{"compound": "Ir in place of one Si atom 4.9 Å below the Ni/Si-terminated NiSi(111) surface", "system": "axes b < a < c", "method": "RPBE on rescaled rev-vdW-DF2 geometries", "remark": "the same calculation in rev-vdW-DF2 missed its lab check on pure metals", "E_sub (Ir replacing Si, solid Ir and Si as references) [eV]": 1.90}
{"compound": "Al_Ni antisite 4.3 Å below the Al-terminated NiAl(100) surface", "method": "rev-vdW-DF2", "remark": "this method missed its lab check on pure metals; the clean slab may be magnetic", "Al-on-Ni substitutional formation energy E_form with chemical potentials from the elemental solids (Ni ferromagnetic) [eV]": 1.76}
{"compound": "Mg in place of one Si atom 1.9 Å below the Si-terminated TaSi2(10-12) surface", "method": "BEEF-vdW on rescaled rev-vdW-DF2 geometries", "remark": "the same calculation in rev-vdW-DF2 missed its lab check on pure metals", "E_sub (Mg replacing Si, solid Mg and Si as references) [eV]": 2.04, "solute segregation energy (zero at the corresponding site 4.2 Å deep, negative where this site is more stable) [eV]": 0.44}
{"compound": "O substituting for one Ru atom at a depth of 2.3 Å in Ru(101̄1)", "system": "O displaced from the lattice site after relaxation", "method": "BEEF-vdW on rescaled rev-vdW-DF2 geometries", "remark": "the same calculation in rev-vdW-DF2 missed its lab check on pure metals; metastable, as the impurity lies over 1 eV lower away from the site", "incorporation energy of O in place of Ru (vs. gaseous H₂O less H₂ for O, crystalline Ru for the removed atom) [eV]": 3.90, "solute segregation energy (zero at the corresponding site 4.4 Å deep, negative where this site is more stable) [eV]": 0.04}
{"compound": "P in place of one Al atom in the top plane of the Al/Rh-terminated RhAl(110) surface", "method": "RPBE on rescaled rev-vdW-DF2 geometries", "remark": "the same calculation in rev-vdW-DF2 missed its lab check on pure metals", "reaction energy of P-for-Al substitution by PH₃ gas, with 3/2 H₂(g) and solid Al as by-products [eV]": 0.77, "solute segregation energy (zero at the corresponding site 4.3 Å deep, negative where this site is more stable) [eV]": -1.48}
{"compound": "stepped Rh(211) with one Rh atom at a depth of 0.7 Å replaced by Cl", "system": "Cl displaced from the lattice site after relaxation", "method": "r²SCAN+rVV10 on rescaled rev-vdW-DF2 geometries", "remark": "the same calculation in rev-vdW-DF2 missed its lab check on pure metals; the slab may have a lower magnetic state; metastable, as the impurity lies lower away from the site", "incorporation energy of Cl in place of Rh (Cl supplied by gaseous HCl minus ½ H₂, displaced atom going to crystalline Rh) [eV]": -0.10, "solute segregation energy (zero at the corresponding site 4.5 Å deep, negative where this site is more stable) [eV]": -3.72}
{"compound": "In in place of one Si atom in the top plane of the Si-terminated MnP-type RhSi(011) surface", "system": "c > a > b cell setting", "method": "BEEF-vdW on rescaled rev-vdW-DF2 geometries", "remark": "the same calculation in rev-vdW-DF2 missed its lab check on pure metals", "reaction energy of In-for-Si substitution by InH₃ gas, with 3/2 H₂(g) and solid Si as by-products [eV]": -1.60, "solute segregation energy (zero at the corresponding site 4.2 Å deep, negative where this site is more stable) [eV]": -1.69}
{"compound": "Cu substituting for one Pt atom at a depth of 4.0 Å in Si-terminated PtSi(011)", "system": "c > a > b cell setting", "method": "RPBE on rescaled rev-vdW-DF2 geometries", "remark": "the same calculation in rev-vdW-DF2 missed its lab check on pure metals", "E_sub (Cu replacing Pt, solid Cu and Pt as references) [eV]": 1.44}
{"compound": "stepped Mo(321) with one Mo atom at a depth of 2.3 Å replaced by Pt", "method": "BEEF-vdW on rescaled rev-vdW-DF2 geometries", "remark": "the same calculation in rev-vdW-DF2 missed its lab check on pure metals", "E_sub (Pt replacing Mo, solid Pt and Mo as references) [eV]": 0.73, "solute segregation energy (zero at the corresponding site 4.0 Å deep, negative where this site is more stable) [eV]": 0.39}
{"compound": "B in place of one Si atom in the top plane of the Si/Ti-terminated C54-TiSi2(131) surface", "system": "axes a < b < c, B relaxes off the site", "method": "rev-vdW-DF2", "remark": "this method missed its lab check on pure metals", "reaction energy of B-for-Si substitution by BH₃ gas, with 3/2 H₂(g) and solid Si as by-products [eV]": -0.14, "solute segregation energy (zero at the corresponding site 4.6 Å deep, negative where this site is more stable) [eV]": -0.73}
{"compound": "single Mo-for-Al substitution in the surface plane of Al₃Sc(111) with mixed Al/Sc termination", "method": "r²SCAN+rVV10 on rescaled rev-vdW-DF2 geometries", "remark": "the same calculation in rev-vdW-DF2 missed its lab check on pure metals", "E_sub (Mo replacing Al, solid Mo and Al as references) [eV]": 1.77, "solute segregation energy (zero at the corresponding site 4.9 Å deep, negative where this site is more stable) [eV]": 0.66}
{"compound": "W substituting for one Cu atom at a depth of 5.4 Å in Cu(100)", "method": "r²SCAN+rVV10 on rescaled rev-vdW-DF2 geometries", "remark": "the same calculation in rev-vdW-DF2 missed its lab check on pure metals", "E_sub (W replacing Cu, solid W and Cu as references) [eV]": 2.21}
{"compound": "I in place of one Al atom 4.4 Å below the Al/Ir-terminated IrAl(110) surface", "method": "r²SCAN+rVV10 on rescaled rev-vdW-DF2 geometries", "remark": "the same calculation in rev-vdW-DF2 missed its lab check on pure metals", "incorporation energy of I in place of Al (I supplied by gaseous HI minus ½ H₂, displaced atom going to crystalline Al) [eV]": 8.24}
{"compound": "P replacing one Si atom at a depth of 3.1 Å in Ni-terminated δ-Ni₂Si(100)", "system": "c > a > b cell setting", "method": "r²SCAN+rVV10 on rescaled rev-vdW-DF2 geometries", "remark": "the same calculation in rev-vdW-DF2 missed its lab check on pure metals; the clean slab may be magnetic", "reaction energy of P-for-Si substitution by PH₃ gas, with 3/2 H₂(g) and solid Si as by-products [eV]": 0.03}
{"compound": "one Sn-for-Si substitution 4.5 Å deep in CoSi₂(111) with Si termination", "method": "RPBE on rescaled rev-vdW-DF2 geometries", "remark": "the same calculation in rev-vdW-DF2 missed its lab check on pure metals; the thin clean slab is slightly more stable with its upper planes slid", "substitution energy referenced to solid α-Sn and solid Si [eV]": 1.80, "solute segregation energy (zero at the corresponding site 6.1 Å deep, negative where this site is more stable) [eV]": 0.01}
{"compound": "Si-terminated (112) slab of tetragonal MoSi₂ with Pd substituted at one Si site 4.4 Å below the surface", "method": "BEEF-vdW on rescaled rev-vdW-DF2 geometries", "remark": "the same calculation in rev-vdW-DF2 missed its lab check on pure metals", "E_sub (Pd replacing Si, solid Pd and Si as references) [eV]": 2.35}
{"compound": "substitutional Cu at a top-layer Al site of the Al-terminated RuAl(100) surface", "method": "RPBE on rescaled rev-vdW-DF2 geometries", "remark": "the same calculation in rev-vdW-DF2 missed its lab check on pure metals", "E_sub (Cu replacing Al, solid Cu and Al as references) [eV]": 1.27, "solute segregation energy (zero at the corresponding site 5.8 Å deep, negative where this site is more stable) [eV]": -1.02}
{"compound": "As in place of one Si atom in the top plane of the Ru/Si-terminated CsCl-type RuSi(110) surface", "method": "RPBE on rescaled rev-vdW-DF2 geometries", "remark": "the same calculation in rev-vdW-DF2 missed its lab check on pure metals", "reaction energy of As-for-Si substitution by AsH₃ gas, with 3/2 H₂(g) and solid Si as by-products [eV]": -0.23, "solute segregation energy (zero at the corresponding site 4.2 Å deep, negative where this site is more stable) [eV]": -1.33}
{"compound": "Ru in place of one Si atom 4.4 Å below the Co/Si-terminated CoSi(100) surface", "method": "r²SCAN+rVV10 on rescaled rev-vdW-DF2 geometries", "remark": "the same calculation in rev-vdW-DF2 missed its lab check on pure metals; the slab may have a lower magnetic state; the clean slab may be magnetic", "E_sub (Ru replacing Si, solid Ru and Si as references) [eV]": 2.99}
{"compound": "one Ag-for-Si substitution 4.6 Å deep in NiSi₂(111) with Si termination", "method": "BEEF-vdW on rescaled rev-vdW-DF2 geometries", "remark": "the same calculation in rev-vdW-DF2 missed its lab check on pure metals", "E_sub (Ag replacing Si, solid Ag and Si as references) [eV]": 0.70}
{"compound": "P in place of one Ti atom 1.1 Å below the Si/Ti-terminated Ti5Si3(0001) surface", "system": "P relaxes off the site", "method": "BEEF-vdW on rescaled rev-vdW-DF2 geometries", "remark": "the same calculation in rev-vdW-DF2 missed its lab check on pure metals; not fully relaxed", "reaction energy of P-for-Ti substitution by PH₃ gas, with 3/2 H₂(g) and solid Ti as by-products [eV]": 1.59, "solute segregation energy (zero at the corresponding site 3.8 Å deep, negative where this site is more stable) [eV]": -0.24}
{"compound": "Pt substituting for one Pd atom at a depth of 4.5 Å in Pd(111)", "method": "rev-vdW-DF2", "remark": "this method missed its lab check on pure metals", "E_sub (Pt replacing Pd, solid Pt and Pd as references) [eV]": -0.10}
{"compound": "substitutional Al at a top-layer Sc site of the Sc-terminated ScSi(010) surface", "system": "axes c < a < b", "method": "r²SCAN+rVV10 on rescaled rev-vdW-DF2 geometries", "remark": "the same calculation in rev-vdW-DF2 missed its lab check on pure metals", "E_sub (Al replacing Sc, solid Al and Sc as references) [eV]": 2.13}
{"compound": "one Pt-for-Si substitution 0.4 Å deep in NbSi₂(101̄2) with Si termination", "method": "BEEF-vdW on rescaled rev-vdW-DF2 geometries", "remark": "the same calculation in rev-vdW-DF2 missed its lab check on pure metals", "E_sub (Pt replacing Si, solid Pt and Si as references) [eV]": 0.30, "solute segregation energy (zero at the corresponding site 4.1 Å deep, negative where this site is more stable) [eV]": -0.92}
{"compound": "substitutional Ni on the Zr site in amorphous Ni₅₀Zr₅₀", "system": "averaged over sites", "method": "RPBE on r²SCAN geometries", "remark": "not checked against measurements; a learned potential made the glass; only 2 sites gave a value", "E_sub (vs. bulk Ni and bulk Zr) [eV]": 0.15}